Simulation summary

| formula | functional | nearest-neighbour distance to Cu at the saddle point for the most facile hop [Å] | saddle-point height over the outermost atom of the clean surface, lowest-energy hopping path [Å] | Bader partial charge at the lowest-barrier hop's transition state [e] | absolute Hirshfeld spin moment of the adatom at the saddle point of the easiest hop [Bohr magnetons] |
|---|---|---|---|---|---|
| isolated Ti adatom on strained Cu(100) (in-plane ε_xx = ε_yy = −3%) | r²SCAN+rVV10 | 2.39 | 1.91 | 0.93 | 1.93 |